C42H30N2O2 [P-1] was studied in r²SCAN+rVV10 shifted to the HSE06 gap, where its 589 nm refractive index for polarization 38° off the c-axis equals 1.72, its refractive index n at 58° from [010] (λ = 589 nm) equals 2.14 and its refractive index n at 38° from [010] (λ = 589 nm) equals 2.23.

Sr2Pd3CuZn4 [P-4m2] was studied in r2SCAN, where its ωp equals 4.75 eV, its Fermi velocity vF (rms) equals 6.85 ×10⁵ m/s, its ρ0λ product equals 15.8 ×10⁻¹⁶ Ω m², its minimum plasma energy ħω_p equals 3.28 eV, its max. plasma freq. equals 5.34 eV and its ρλ product along the best axis equals 13.0 ×10⁻¹⁶ Ω m².

Within r2SCAN, tetragonal SnZn11 [No. 141] is found to have an optical dielectric constant (real part, 633 nm) of -43 and an absorptive part ε2 of the complex permittivity for 633 nm light of 37.

tetragonal BaGeIrZn2 [No. 123] was studied in r2SCAN, where its average imaginary part of the interband relative permittivity (800–2500 nm) equals 7.5.

Within r2SCAN, Hf3B2Bi [P63/mmc] is found to have a Hf 5d electron count per atom (filled states) of 2.9, an occupied Hf 5d band center relative to the Fermi level of -2.09 eV, a B 2p electron count per atom (filled states) of 2.6, an occupied B 2p band center relative to the Fermi level of -1.61 eV, a Bi 6s electron count per atom (filled states) of 1.7 and an occupied Bi 6s band center relative to the Fermi level of -11.36 eV.

Within HSE06, monoclinic SiC2N6H12F6 [No. 12] is found to have a computed E_gap of 6.73 eV.

trigonal Ba3LaO9Sb2 [No. 164] was studied in r2SCAN, where its Sb 5s electron count per atom (filled states) equals 0.9, its occupied Sb 5s band center relative to the Fermi level equals -9.21 eV, its Sb 5p electron count per atom (filled states) equals 1.2, its occupied Sb 5p band center relative to the Fermi level equals -6.83 eV, its O 2p electron count per atom (filled states) equals 5.0 and its occupied O 2p band center relative to the Fermi level equals -4.74 eV.

ScCrC2 [P63/mmc] was studied in r2SCAN, where its Cr quadrupolar coupling constant CQ (absolute value) equals 20.2 MHz, its highest zero-field quadrupole resonance frequency of the Cr nuclei equals 10.2 MHz, its carbon electric field gradient (Vzz) equals 0.81 ×10²¹ V/m² and its ηQ(C) equals 0.07.